Task: estimate the rev-vdW-DF2 result for the reaction RuCp(CO)2* → RuCp(CO)* + CO* on Ru(10-11).
Answer: TS Ru···C distance (bond cleavage) 2.58 Å, imaginary frequency of the transition state (magnitude, rigid slab) 178 cm⁻¹, Bader charge on the adsorbate in the transition state (net) -0.89 e and E_ZPE(TS) − E_ZPE(IS) -0.03 eV